Relaxed structures from a DFT study of Re on Ge's site in Ge4Se3S (P-1)

They can include metastable forms and reference structures, such as a clean host or a free molecule. Learned potentials proposed many of the starting structures, and made any amorphous part.

A periodic cell (Ge71ReS18Se54, charge +1, atomic moments summing to 1.7 μB), relaxed in r2SCAN+rVV10:
144
Lattice="7.2487 8.5952 -10.8559 7.1351 8.7137 10.8612 10.3895 -8.62 10.8881" pbc="T T T"
S 5.516 6.298 -7.053
Se 7.93 9.209 -6.951
Ge 7.891 6.591 -6.693
Ge 10.059 7.556 -4.159
Ge 7.565 4.603 -4.142
Se 9.017 10.779 -4.087
Se 10.09 5.01 -3.849
S 12.433 7.952 -3.8
Se 7.088 5.155 -1.686
Ge 6.94 7.717 -1.664
Se 9.467 7.944 -1.702
Se 11.808 10.847 -1.677
Se 10.594 2.141 -1.619
Se 4.704 2.184 -1.635
Se 12.999 5.053 -1.614
Ge 9.284 10.469 -1.539
Ge 11.723 13.388 -1.473
Ge 2.175 1.843 -1.444
Ge 8.064 1.834 -1.407
Ge 13.916 1.823 -1.413
Ge 4.594 4.732 -1.391
Ge 12.858 7.597 -1.425
Ge 10.49 4.674 -1.342
Ge 6.055 1.049 1.34
Ge 10.844 6.825 1.33
Ge 15.643 12.579 1.333
Ge 12.021 1.036 1.421
Ge 17.773 1.048 1.404
Ge 8.479 3.911 1.404
Ge 14.318 3.935 1.382
Ge 16.754 6.708 1.434
Ge 13.277 9.674 1.399
Se 5.951 3.587 1.609
Se 11.819 3.572 1.645
Se 8.335 6.455 1.584
Se 14.222 6.458 1.643
Se 10.749 9.356 1.593
Se 13.129 12.217 1.602
Se 3.547 0.666 1.658
Se 9.505 0.658 1.672
Se 16.671 9.251 1.689
Se 15.565 15.114 1.669
Se 15.35 0.668 1.9
Se 17.709 3.503 1.909
S 4.155 -2.253 3.802
S 10.045 -2.241 3.816
Se 6.478 0.701 3.84
S 3.118 3.554 3.799
S 8.905 3.556 3.784
S 14.675 3.628 3.807
Se 5.385 6.507 3.808
Se 11.234 6.494 3.838
S 7.836 9.324 3.758
S 13.707 9.333 3.781
Se 10.15 12.239 3.809
Se 16.052 12.223 3.839
Se 12.459 0.701 3.953
Se 17.15 6.32 3.966
Ge 6.543 -1.863 4.132
Ge 8.997 1.137 4.146
Ge 11.277 3.947 4.136
Ge 5.503 3.962 4.107
Ge 7.912 6.904 4.076
Ge 13.752 6.92 4.131
Ge 10.219 9.69 4.085
Ge 12.68 12.581 4.098
Ge 12.436 -1.885 4.161
Ge 3.259 1.156 4.169
Ge 16.091 9.675 4.16
Ge 14.947 1.32 4.348
Ge 16.977 3.768 4.346
Re 17.109 1.559 5.933
Ge 14.575 -1.093 6.61
Ge 19.385 4.727 6.649
Ge 6.194 -3.999 6.747
Ge 8.642 -1.032 6.744
Ge 5.114 1.78 6.712
Ge 10.866 1.805 6.734
Ge 7.549 4.761 6.74
Ge 13.318 4.856 6.74
Ge 9.883 7.569 6.742
Ge 15.728 7.673 6.746
Ge 12.365 10.537 6.738
Ge 18.256 10.521 6.75
Ge 12.044 -4.007 6.756
S 16.958 -0.658 6.806
Se 13.355 2.274 6.92
Se 8.714 -3.588 7.018
Se 14.574 -3.62 6.991
S 11.018 -0.628 7.05
Se 7.615 2.204 7.029
S 21.74 5.148 7.043
S 15.723 5.26 6.97
Se 12.417 7.985 7.018
Se 18.284 7.976 7.012
S 9.937 5.14 7.064
S 14.753 10.908 7.084
S 20.645 10.89 7.08
Se 16.458 2.206 8.351
Se 14.046 -0.669 9.094
Se 18.789 5.052 9.127
Se 8.137 -0.684 9.236
Se 10.529 2.232 9.243
Ge 16.275 4.611 9.206
Se 7.016 5.109 9.226
Se 12.892 5.12 9.242
Se 9.458 8.007 9.237
Se 9.207 -6.445 9.289
Se 11.627 -3.537 9.251
Ge 14.096 1.864 9.286
Se 15.327 8.006 9.253
Se 21.208 7.992 9.263
Ge 11.51 -0.977 9.398
Ge 10.367 4.779 9.434
Ge 9.113 -3.897 9.517
Ge 8.029 1.85 9.536
Ge 6.941 7.648 9.495
Ge 18.686 7.591 9.496
Ge 12.809 7.654 9.524
Ge 15.359 -1.798 12.191
Ge 14.287 3.97 12.222
Ge 20.148 3.975 12.193
Ge 12.982 -4.739 12.345
Ge 11.938 1.027 12.312
Ge 17.799 1.055 12.278
Ge 10.849 6.834 12.309
Ge 16.741 6.83 12.311
Se 17.632 3.601 12.442
Ge 22.61 6.841 12.355
Se 12.843 -2.195 12.502
Se 15.267 0.744 12.451
Se 11.766 3.58 12.495
Se 14.203 6.52 12.507
Se 20.086 6.516 12.522
S 12.375 0.664 14.676
Se 14.689 3.633 14.726
Ge 12.451 -1.769 15.007
Ge 14.763 1.074 14.964
Ge 11.343 4.03 14.983
Ge 17.22 4.037 14.957
Ge 14.404 -1.02 17.619
Ge 16.869 1.918 17.648
Se 16.931 -0.636 17.885
S 19.257 2.288 17.939

A periodic cell (Ge71ReS18Se54, charge -1), relaxed in r2SCAN+rVV10 with forces of up to 0.11 eV/Å left:
144
Lattice="7.2487 8.5952 -10.8559 7.1351 8.7137 10.8612 10.3895 -8.62 10.8881" pbc="T T T"
S 5.509 6.325 -7.03
Se 7.954 9.194 -6.905
Ge 7.902 6.611 -6.64
Ge 7.529 4.648 -4.15
Ge 13.414 4.628 -4.113
Ge 10.005 7.613 -4.129
Se 9.023 10.808 -4.09
Se 10.053 5.056 -3.856
S 12.392 7.995 -3.799
Se 7.056 5.196 -1.692
Ge 6.877 7.772 -1.67
Se 9.42 8.003 -1.688
Se 11.768 10.89 -1.683
Se 4.678 2.208 -1.62
Se 10.559 2.182 -1.617
Se 12.966 5.092 -1.622
Ge 9.224 10.538 -1.538
Ge 11.7 13.42 -1.461
Ge 2.15 1.872 -1.418
Ge 8.022 1.885 -1.406
Ge 13.896 1.853 -1.404
Ge 10.451 4.715 -1.356
Ge 4.571 4.763 -1.392
Ge 12.824 7.64 -1.429
Ge 10.832 6.836 1.347
Ge 6.048 1.055 1.353
Ge 8.469 3.917 1.42
Ge 14.325 3.934 1.42
Ge 13.269 9.695 1.412
Ge 15.639 12.589 1.352
Ge 12.036 1.029 1.465
Ge 17.8 1.035 1.471
Ge 16.766 6.7 1.475
Se 5.943 3.597 1.62
Se 11.812 3.575 1.642
Se 8.319 6.466 1.599
Se 14.218 6.471 1.639
Se 10.738 9.372 1.607
Se 13.117 12.236 1.618
Se 3.546 0.679 1.682
Se 9.506 0.668 1.657
Se 16.663 9.255 1.661
Se 15.557 15.114 1.699
Se 15.371 0.701 1.957
Se 17.689 3.484 1.963
S 4.146 -2.234 3.807
S 10.02 -2.224 3.818
Se 6.505 0.711 3.844
S 3.094 3.564 3.822
S 8.904 3.555 3.792
S 14.623 3.676 3.823
Se 11.233 6.502 3.849
S 7.825 9.339 3.758
S 13.716 9.335 3.782
Se 16.062 12.196 3.841
Se 12.448 0.726 3.975
Se 17.134 6.337 3.985
Ge 6.538 -1.847 4.123
Ge 9.022 1.127 4.133
Ge 11.284 3.947 4.127
Ge 5.465 3.967 4.112
Ge 7.889 6.918 4.088
Ge 13.763 6.917 4.121
Ge 10.21 9.713 4.096
Ge 16.115 9.653 4.131
Ge 12.678 12.623 4.113
Ge 12.421 -1.823 4.173
Ge 3.242 1.145 4.21
Ge 19.638 6.847 4.169
Ge 15.052 1.402 4.47
Ge 16.92 3.654 4.464
Re 17.101 1.609 5.868
Ge 14.616 -1.039 6.593
Ge 5.067 1.822 6.703
Ge 19.356 4.728 6.65
Ge 12.034 -3.98 6.761
Ge 8.617 -0.997 6.752
S 16.979 -0.663 6.787
Ge 10.825 1.845 6.763
Ge 7.527 4.786 6.752
Ge 13.293 4.881 6.765
Ge 9.862 7.592 6.761
Ge 21.634 7.592 6.772
Ge 15.695 7.689 6.764
Ge 12.334 10.57 6.754
Ge 18.217 10.551 6.757
Se 8.687 -3.555 7.023
Se 14.554 -3.6 6.995
Se 7.582 2.235 7.028
Se 13.295 2.315 6.973
S 15.69 5.294 7.01
Se 12.389 8.014 7.033
Se 18.256 8.008 7.024
S 10.99 -0.598 7.063
S 9.918 5.164 7.081
S 21.726 5.174 7.056
S 14.72 10.939 7.083
S 20.608 10.923 7.087
Se 16.439 2.207 8.315
Se 14.04 -0.641 9.087
Se 18.768 5.076 9.131
Se 8.102 -0.649 9.24
Ge 16.249 4.579 9.22
Se 6.998 5.131 9.239
Se 9.184 -6.417 9.277
Se 11.611 -3.508 9.256
Ge 14.105 1.904 9.302
Se 10.478 2.264 9.27
Se 12.858 5.155 9.265
Se 9.432 8.036 9.255
Se 21.185 8.021 9.271
Se 15.296 8.062 9.267
Ge 11.515 -0.943 9.405
Ge 9.095 -3.87 9.526
Ge 7.978 1.888 9.538
Ge 10.335 4.811 9.457
Ge 18.663 7.606 9.507
Ge 6.913 7.671 9.521
Ge 12.779 7.69 9.541
Ge 15.329 -1.794 12.197
Ge 14.282 3.981 12.209
Ge 20.149 4 12.204
Ge 11.928 1.043 12.306
Ge 17.791 1.065 12.272
Ge 16.733 6.841 12.311
Ge 10.83 6.853 12.314
Ge 12.931 -4.736 12.374
Se 15.255 0.753 12.449
Se 17.63 3.614 12.448
Ge 22.606 6.902 12.383
Se 12.815 -2.179 12.52
Se 11.762 3.599 12.491
Se 14.196 6.526 12.5
Se 20.076 6.541 12.535
Se 15.757 -2.102 14.704
S 12.349 0.701 14.673
Se 14.678 3.647 14.72
Se 20.532 3.638 14.709
Ge 14.739 1.086 14.957
Ge 11.336 4.043 14.975
Ge 17.211 4.061 14.958
Ge 16.843 1.947 17.644
Se 16.912 -0.603 17.9
S 19.229 2.31 17.956

A periodic cell (Ge71ReS18Se54, atomic moments summing to 0.9 μB), relaxed in r2SCAN+rVV10:
144
Lattice="7.2487 8.5952 -10.8559 7.1351 8.7137 10.8612 10.3895 -8.62 10.8881" pbc="T T T"
S 5.521 6.3 -7.037
Se 7.964 9.206 -6.947
Ge 7.9 6.603 -6.663
Ge 7.546 4.607 -4.134
Ge 13.427 4.599 -4.107
Ge 10.042 7.568 -4.14
Se 9.011 10.774 -4.071
Se 10.072 5.014 -3.846
S 12.42 7.961 -3.793
Se 7.072 5.162 -1.681
Ge 6.921 7.734 -1.662
Se 9.453 7.959 -1.694
Se 11.795 10.854 -1.673
Se 10.578 2.146 -1.609
Se 4.685 2.184 -1.618
Se 12.986 5.057 -1.612
Ge 9.259 10.491 -1.521
Ge 11.712 13.389 -1.459
Ge 8.046 1.844 -1.396
Ge 13.906 1.825 -1.404
Ge 2.157 1.851 -1.42
Ge 4.581 4.736 -1.383
Ge 12.844 7.605 -1.421
Ge 10.472 4.68 -1.342
Ge 10.833 6.822 1.346
Ge 15.64 12.57 1.35
Ge 6.057 1.041 1.351
Ge 17.783 1.021 1.427
Ge 8.476 3.905 1.42
Ge 14.315 3.926 1.395
Ge 13.27 9.676 1.411
Ge 12.042 1.016 1.46
Ge 16.755 6.692 1.463
Se 5.949 3.582 1.622
Se 11.814 3.559 1.649
Se 8.322 6.453 1.6
Se 14.215 6.457 1.647
Se 10.74 9.357 1.608
Se 13.12 12.218 1.611
Se 9.518 0.65 1.676
Se 3.559 0.656 1.69
Se 16.667 9.239 1.689
Se 15.567 15.098 1.692
Se 15.368 0.677 1.944
Se 17.696 3.475 1.932
S 4.162 -2.261 3.814
S 10.041 -2.242 3.826
Se 6.501 0.696 3.848
S 3.105 3.545 3.827
S 8.904 3.546 3.796
S 14.639 3.652 3.815
Se 5.377 6.502 3.821
S 7.83 9.321 3.769
S 13.703 9.324 3.789
Se 10.152 12.239 3.825
Se 11.231 6.49 3.851
Se 16.055 12.207 3.851
Se 12.475 0.708 3.981
Se 17.143 6.301 3.986
Ge 6.553 -1.866 4.132
Ge 9.014 1.121 4.15
Ge 11.279 3.939 4.137
Ge 5.484 3.955 4.117
Ge 7.9 6.901 4.094
Ge 13.754 6.908 4.133
Ge 10.215 9.692 4.1
Ge 12.687 12.588 4.107
Ge 12.44 -1.861 4.178
Ge 3.262 1.137 4.215
Ge 19.675 6.817 4.171
Ge 16.091 9.659 4.157
Ge 15.019 1.376 4.434
Ge 16.932 3.7 4.377
Re 17.09 1.562 5.862
Ge 14.583 -1.076 6.616
Ge 5.092 1.79 6.717
Ge 19.366 4.708 6.668
Ge 12.04 -4.008 6.768
Ge 8.63 -1.022 6.756
S 16.957 -0.658 6.801
Ge 10.84 1.818 6.765
Ge 7.539 4.765 6.757
Ge 13.307 4.856 6.76
Ge 9.873 7.57 6.764
Ge 21.643 7.567 6.777
Ge 15.713 7.661 6.759
Ge 12.348 10.543 6.758
Ge 18.237 10.517 6.763
Se 8.7 -3.581 7.026
Se 14.565 -3.617 7.003
Se 7.602 2.21 7.036
Se 13.318 2.287 6.959
S 15.712 5.257 6.991
Se 12.402 7.991 7.035
Se 18.271 7.973 7.024
S 11.004 -0.623 7.064
S 9.929 5.141 7.083
S 21.729 5.143 7.059
S 14.737 10.909 7.092
S 20.627 10.893 7.088
Se 16.46 2.189 8.344
Se 14.046 -0.666 9.104
Se 18.781 5.049 9.144
Se 8.124 -0.679 9.248
Ge 16.262 4.573 9.215
Se 7.007 5.109 9.243
Se 9.193 -6.44 9.281
Se 11.621 -3.532 9.261
Ge 14.109 1.881 9.296
Se 10.499 2.238 9.272
Se 12.878 5.126 9.26
Se 9.445 8.016 9.256
Se 15.318 8.021 9.265
Se 21.198 7.992 9.276
Ge 11.515 -0.968 9.409
Ge 9.103 -3.893 9.524
Ge 8 1.856 9.544
Ge 10.354 4.786 9.456
Ge 18.675 7.581 9.51
Ge 6.926 7.65 9.515
Ge 12.801 7.66 9.542
Ge 15.344 -1.807 12.205
Ge 14.288 3.961 12.218
Ge 20.153 3.977 12.21
Ge 11.933 1.022 12.318
Ge 17.797 1.052 12.287
Ge 10.848 6.829 12.322
Ge 16.746 6.823 12.321
Ge 12.961 -4.751 12.378
Ge 22.609 6.867 12.375
Se 12.83 -2.201 12.52
Se 15.263 0.738 12.458
Se 11.766 3.576 12.501
Se 17.635 3.599 12.456
Se 14.208 6.507 12.509
Se 20.084 6.518 12.537
S 12.36 0.661 14.682
Se 14.685 3.629 14.727
Ge 14.75 1.067 14.967
Ge 11.344 4.021 14.987
Ge 17.219 4.04 14.968
Ge 16.855 1.922 17.646
Se 16.921 -0.629 17.899
S 19.242 2.286 17.957

A periodic cell (Ge71ReS18Se54, charge +2, atomic moments summing to 2.5 μB), relaxed in r2SCAN+rVV10:
144
Lattice="7.2487 8.5952 -10.8559 7.1351 8.7137 10.8612 10.3895 -8.62 10.8881" pbc="T T T"
S 5.513 6.292 -7.058
Se 7.923 9.2 -6.958
Ge 7.888 6.579 -6.703
Ge 7.573 4.585 -4.166
Ge 10.081 7.527 -4.211
Se 10.096 4.997 -3.86
S 12.44 7.936 -3.813
Se 9.441 7.965 -1.751
Se 7.086 5.161 -1.707
Ge 6.931 7.713 -1.654
Se 11.791 10.845 -1.703
Se 10.597 2.134 -1.626
Se 4.704 2.178 -1.641
Se 13.003 5.044 -1.623
Ge 9.278 10.478 -1.539
Ge 11.724 13.384 -1.469
Ge 2.179 1.827 -1.447
Ge 8.068 1.829 -1.411
Ge 13.92 1.822 -1.42
Ge 4.595 4.725 -1.389
Ge 12.86 7.585 -1.431
Ge 10.495 4.668 -1.349
Ge 6.052 1.045 1.338
Ge 10.845 6.811 1.325
Ge 15.643 12.567 1.327
Ge 12.016 1.028 1.401
Ge 17.791 1.026 1.389
Ge 8.481 3.9 1.398
Ge 14.31 3.927 1.352
Ge 16.75 6.699 1.419
Ge 13.276 9.663 1.395
Se 5.952 3.583 1.61
Se 11.818 3.561 1.641
Se 8.338 6.442 1.577
Se 14.222 6.445 1.639
Se 10.75 9.342 1.583
Se 13.127 12.207 1.594
Se 9.511 0.645 1.671
Se 3.549 0.656 1.671
Se 16.672 9.235 1.689
Se 15.567 15.105 1.667
Se 15.358 0.651 1.861
Se 17.718 3.489 1.873
S 7.84 9.315 3.739
S 4.167 -2.27 3.801
S 10.048 -2.26 3.81
Se 6.478 0.688 3.837
S 3.11 3.554 3.803
S 8.902 3.551 3.781
S 14.687 3.607 3.791
Se 5.39 6.498 3.802
Se 11.234 6.484 3.832
S 13.701 9.322 3.778
Se 10.151 12.228 3.804
Se 16.051 12.213 3.832
Se 12.461 0.679 3.947
Se 17.166 6.308 3.966
Ge 6.556 -1.879 4.12
Ge 12.433 -1.921 4.15
Ge 8.992 1.131 4.145
Ge 11.271 3.94 4.136
Ge 5.502 3.958 4.107
Ge 7.917 6.898 4.067
Ge 13.748 6.909 4.131
Ge 10.221 9.676 4.075
Ge 12.679 12.571 4.089
Ge 3.243 1.162 4.18
Ge 16.082 9.669 4.159
Ge 14.908 1.295 4.273
Ge 16.987 3.794 4.279
Re 17.129 1.531 5.969
Ge 14.467 -1.113 6.637
Ge 6.196 -4.007 6.733
Ge 8.645 -1.046 6.734
Ge 5.132 1.762 6.687
Ge 10.868 1.792 6.733
Ge 7.556 4.75 6.731
Ge 13.327 4.843 6.737
Ge 19.377 4.831 6.676
Ge 9.889 7.553 6.738
Ge 15.729 7.663 6.747
Ge 12.367 10.522 6.732
Ge 18.262 10.516 6.739
Ge 12.031 -4.026 6.757
S 16.922 -0.656 6.79
Se 19.372 2.192 6.777
Se 13.362 2.257 6.913
Se 8.715 -3.6 7.013
Se 14.567 -3.621 6.99
S 11.023 -0.645 7.045
Se 7.619 2.191 7.025
S 15.735 5.248 6.967
S 21.726 5.158 7.044
Se 12.423 7.974 7.009
Se 18.29 7.966 7.011
S 9.944 5.123 7.058
S 14.755 10.899 7.076
S 20.648 10.883 7.072
Se 16.461 2.191 8.374
Se 14.041 -0.68 9.114
Se 18.792 5.056 9.144
Se 8.14 -0.701 9.232
Se 10.535 2.217 9.242
Ge 16.274 4.612 9.207
Se 7.014 5.093 9.219
Se 12.899 5.104 9.237
Se 9.467 7.992 9.235
Se 9.208 -6.458 9.284
Se 11.625 -3.553 9.252
Ge 14.082 1.857 9.285
Se 15.336 8 9.253
Se 21.214 7.992 9.263
Ge 11.496 -0.998 9.397
Ge 10.372 4.766 9.43
Ge 9.111 -3.914 9.511
Ge 8.034 1.832 9.534
Ge 6.95 7.631 9.49
Ge 12.816 7.641 9.518
Ge 18.695 7.604 9.503
Ge 15.371 -1.805 12.186
Ge 14.29 3.959 12.208
Ge 20.151 3.953 12.191
Ge 13.006 -4.75 12.342
Ge 11.938 1.014 12.302
Ge 17.795 1.046 12.263
Ge 10.854 6.825 12.309
Ge 16.747 6.817 12.302
Ge 22.615 6.809 12.346
Se 15.268 0.735 12.443
Se 17.634 3.588 12.434
Se 12.857 -2.206 12.497
Se 11.768 3.565 12.483
Se 14.212 6.51 12.495
Se 20.092 6.494 12.517
S 12.379 0.651 14.667
Se 14.683 3.624 14.715
Ge 17.214 4.015 14.947
Ge 12.48 -1.773 14.994
Ge 14.768 1.068 14.956
Ge 11.347 4.011 14.966
Ge 14.418 -1.002 17.622
Ge 16.871 1.91 17.642
Se 16.94 -0.641 17.881
S 19.259 2.274 17.937

A periodic cell (Ge31ReS8Se24, charge +2, net moment 3 μB), relaxed in HSE06 with forces of up to 0.10 eV/Å left:
64
Lattice="-11.7588 0.0165 -0.0215 3.5389 -2.9523 -10.8487 -3.7098 -11.5476 0.0072" pbc="T T T"
Ge -11.782 -13.406 -9.511
Ge -3.503 -10.51 -9.485
Ge -6.949 -7.621 -9.532
Ge -5.802 -13.41 -9.426
Ge -9.328 -10.599 -9.398
Ge -1.056 -7.763 -9.402
Ge 1.396 -4.852 -9.356
Ge -4.453 -4.772 -9.357
Se -5.994 -10.885 -9.183
Se -9.45 -8.06 -9.216
Se -3.58 -8.003 -9.17
Se -6.988 -5.083 -9.196
Se -8.294 -13.794 -9.093
Se -1.099 -5.229 -9.102
Se -2.438 -13.845 -8.957
Se -0.103 -10.964 -8.964
S -3.124 -10.85 -7.053
S -8.862 -10.875 -7.041
Se -6.548 -7.938 -7.024
S -9.912 -5.26 -7.05
S -4.02 -5.125 -7.01
Se -7.569 -2.288 -6.951
Se -0.629 -8.183 -6.859
Se -1.61 -2.223 -6.886
Ge -6.491 -10.472 -6.688
Ge -9.832 -7.678 -6.71
Ge -4.021 -7.53 -6.673
Ge -7.546 -4.912 -6.702
Ge -8.74 -13.256 -6.599
Ge -2.896 -13.144 -6.603
Ge -0.83 -10.662 -6.59
Ge -1.628 -4.797 -6.637
Re -8.745 -1.359 -4.896
Ge -10.217 -9.635 -4.161
Ge -5.394 -3.973 -4.151
Ge 0.366 -4 -4.163
Se -10.194 -12.273 -4.083
Ge -7.894 -6.915 -4.147
Ge -2.115 -6.845 -4.076
S -8.935 -3.533 -4.07
Ge -3.18 -1.13 -4.085
Ge -4.486 -9.645 -4.033
Se -4.424 -12.212 -3.868
S -7.859 -9.317 -3.782
S -2.091 -9.233 -3.821
Se -11.319 -6.481 -3.841
Se -5.383 -6.506 -3.814
S -3.048 -3.54 -3.743
Se -9.383 -0.708 -2.497
Se -10.779 -9.374 -1.693
Se -8.398 -6.349 -1.686
Se -11.809 -3.58 -1.696
Se -6.016 -3.537 -1.701
Ge -13.277 -9.858 -1.622
Se -2.501 -6.442 -1.572
Ge -8.529 -3.797 -1.625
Se -3.692 -0.642 -1.634
Se -4.942 -9.349 -1.531
Ge 0.029 -1.067 -1.517
Ge -6.212 -1.031 -1.498
Ge -7.48 -9.656 -1.402
Ge -10.876 -6.819 -1.353
Ge -2.592 -3.901 -1.381
Ge -5.012 -6.801 -1.308

A periodic cell (Ge31ReS8Se24, charge +1, net moment 2 μB), relaxed in HSE06:
64
Lattice="-11.7588 0.0165 -0.0215 3.5389 -2.9523 -10.8487 -3.7098 -11.5476 0.0072" pbc="T T T"
Ge -11.789 -13.402 -9.468
Ge -3.501 -10.507 -9.469
Ge -6.954 -7.625 -9.53
Ge -5.805 -13.42 -9.413
Ge -9.35 -10.597 -9.389
Ge -1.059 -7.754 -9.401
Ge -4.452 -4.778 -9.353
Ge 1.395 -4.822 -9.343
Se -5.998 -10.894 -9.193
Se -9.459 -8.056 -9.221
Se -3.581 -7.992 -9.175
Se -6.992 -5.088 -9.186
Se -8.305 -13.797 -9.106
Se -1.101 -5.216 -9.109
Se -2.443 -13.826 -8.931
Se -0.113 -10.961 -8.93
S -3.137 -10.849 -7.056
S -8.849 -10.885 -7.04
Se -6.547 -7.942 -7.023
S -9.916 -5.269 -7.041
S -4.017 -5.127 -7.007
Se -0.645 -8.182 -6.865
Se -7.549 -2.287 -6.933
Se -1.593 -2.202 -6.882
Ge -6.48 -10.479 -6.7
Ge -9.85 -7.69 -6.703
Ge -4.02 -7.53 -6.675
Ge -7.55 -4.907 -6.682
Ge -8.712 -13.27 -6.603
Ge -1.62 -4.774 -6.64
Ge -2.852 -13.144 -6.531
Ge -0.842 -10.68 -6.528
Re -8.772 -1.338 -4.933
Ge -10.217 -9.748 -4.18
Ge -11.282 -3.989 -4.235
Se -10.167 -12.306 -4.064
Ge -7.914 -6.924 -4.139
Ge -2.097 -6.834 -4.1
Ge -5.439 -3.94 -4.103
S -8.911 -3.542 -4.055
Ge -3.205 -1.113 -4.085
Ge -4.5 -9.636 -4.039
Se -4.438 -12.197 -3.874
Se -11.307 -6.503 -3.863
S -7.856 -9.323 -3.785
S -2.104 -9.222 -3.832
Se -5.399 -6.493 -3.813
S -3.076 -3.522 -3.749
Se -9.39 -0.698 -2.518
Se -10.786 -9.382 -1.712
Se -8.409 -6.362 -1.686
Se -11.798 -3.568 -1.749
Se -6 -3.558 -1.654
Ge -13.284 -9.861 -1.636
Se -2.505 -6.429 -1.598
Ge -8.531 -3.797 -1.641
Se -3.678 -0.638 -1.625
Se -4.942 -9.34 -1.54
Ge 0.032 -1.061 -1.529
Ge -6.205 -1.038 -1.513
Ge -7.482 -9.654 -1.413
Ge -10.892 -6.832 -1.382
Ge -2.574 -3.884 -1.404
Ge -5.012 -6.795 -1.316

A periodic cell (Ge31ReS8Se24, charge -1), relaxed in HSE06 with forces of up to 0.22 eV/Å left:
64
Lattice="-11.7588 0.0165 -0.0215 3.5389 -2.9523 -10.8487 -3.7098 -11.5476 0.0072" pbc="T T T"
Ge -6.945 -7.653 -9.504
Ge -5.755 -13.478 -9.375
Ge -11.725 -13.434 -9.397
Ge -9.368 -10.61 -9.364
Ge -3.455 -10.544 -9.442
Ge -1.016 -7.756 -9.354
Ge -4.444 -4.807 -9.362
Ge 1.415 -4.766 -9.329
Se -5.965 -10.937 -9.217
Se -9.452 -8.061 -9.19
Se -3.551 -8.009 -9.197
Se -6.977 -5.126 -9.162
Se -8.278 -13.825 -9.129
Se -1.084 -5.203 -9.122
Se -2.389 -13.799 -8.877
Se -0.095 -10.999 -8.874
S -8.811 -10.931 -7.04
S -3.156 -10.818 -7.05
Se -6.502 -8.009 -7.02
S -9.915 -5.239 -7.03
S -4.005 -5.154 -7.02
Se -0.637 -8.188 -6.85
Se -7.493 -2.324 -6.896
Se -1.576 -2.217 -6.875
Ge -6.44 -10.545 -6.733
Ge -9.889 -7.655 -6.679
Ge -3.978 -7.565 -6.707
Ge -1.601 -4.761 -6.656
Ge -8.664 -13.336 -6.626
Ge -7.529 -4.892 -6.642
Ge -2.726 -13.089 -6.417
Ge -0.862 -10.822 -6.406
Re -12.46 -12.833 -5.005
Ge -11.198 -3.948 -4.265
Ge -10.208 -9.777 -4.202
Ge -7.913 -6.905 -4.161
Ge -6.958 -12.617 -4.091
Se -10.158 -12.303 -4.061
Ge -2.091 -6.816 -4.105
Ge -5.455 -3.906 -4.089
S -8.845 -3.558 -4.106
Ge -4.513 -9.611 -4.045
Se -4.494 -12.152 -3.851
Se -11.306 -6.489 -3.873
S -7.843 -9.304 -3.791
S -2.119 -9.191 -3.812
Se -5.404 -6.461 -3.818
S -3.094 -3.484 -3.748
Se -9.418 -0.706 -2.588
Se -11.79 -3.541 -1.778
Se -10.786 -9.392 -1.742
Se -8.413 -6.348 -1.704
Ge -8.565 -3.771 -1.688
Se -6.022 -3.524 -1.659
Ge -13.295 -9.912 -1.647
Se -4.947 -9.304 -1.555
Se -2.506 -6.381 -1.604
Se -3.735 -0.602 -1.634
Ge -6.26 -0.987 -1.517
Ge 0.045 -1.017 -1.543
Ge -7.489 -9.621 -1.421
Ge -10.887 -6.846 -1.404
Ge -2.559 -3.839 -1.414
Ge -5.014 -6.766 -1.325

A periodic cell (Ge31ReS8Se24, net moment 1 μB), relaxed in HSE06 with forces of up to 0.13 eV/Å left:
64
Lattice="-11.7588 0.0165 -0.0215 3.5389 -2.9523 -10.8487 -3.7098 -11.5476 0.0072" pbc="T T T"
Ge -11.769 -13.437 -9.463
Ge -3.485 -10.517 -9.457
Ge -6.945 -7.634 -9.526
Ge -5.759 -13.441 -9.382
Ge -9.348 -10.611 -9.374
Ge -1.038 -7.746 -9.386
Ge -4.439 -4.786 -9.356
Ge 1.402 -4.787 -9.349
Se -5.985 -10.905 -9.198
Se -9.448 -8.067 -9.216
Se -3.565 -7.993 -9.182
Se -6.982 -5.099 -9.185
Se -8.268 -13.807 -9.108
Se -1.096 -5.201 -9.111
Se -2.41 -13.816 -8.882
Se -0.111 -10.98 -8.937
S -3.147 -10.826 -7.053
S -8.834 -10.905 -7.033
Se -6.528 -7.952 -7.024
S -9.908 -5.263 -7.047
S -4.016 -5.13 -7.007
Se -7.491 -2.282 -6.965
Se -0.632 -8.19 -6.864
Se -1.566 -2.198 -6.868
Ge -6.468 -10.493 -6.711
Ge -9.85 -7.682 -6.699
Ge -3.999 -7.533 -6.684
Ge -7.537 -4.884 -6.679
Ge -8.672 -13.306 -6.602
Ge -1.612 -4.753 -6.641
Ge -0.85 -10.73 -6.534
Ge -2.77 -13.101 -6.427
Re -12.465 -12.885 -5.014
Ge -11.236 -3.977 -4.263
Ge -10.209 -9.775 -4.183
Ge -6.961 -12.624 -4.074
Ge -7.914 -6.919 -4.147
Ge -2.087 -6.833 -4.106
Ge -5.446 -3.919 -4.096
S -8.877 -3.549 -4.086
Se -10.171 -12.313 -4.037
Ge -4.504 -9.619 -4.047
Se -4.494 -12.164 -3.857
Se -11.3 -6.503 -3.873
S -7.846 -9.315 -3.786
S -2.1 -9.216 -3.832
Se -5.399 -6.479 -3.816
S -3.087 -3.493 -3.755
Se -9.417 -0.712 -2.565
Se -11.79 -3.546 -1.783
Se -10.785 -9.391 -1.726
Se -8.406 -6.359 -1.694
Ge -8.535 -3.781 -1.663
Se -6.002 -3.542 -1.654
Ge -13.292 -9.9 -1.648
Se -4.942 -9.314 -1.553
Se -2.495 -6.405 -1.607
Se -3.718 -0.617 -1.615
Ge -6.243 -1.008 -1.493
Ge 0.026 -1.022 -1.545
Ge -7.486 -9.635 -1.414
Ge -10.887 -6.838 -1.397
Ge -2.556 -3.858 -1.42
Ge -5.005 -6.773 -1.322
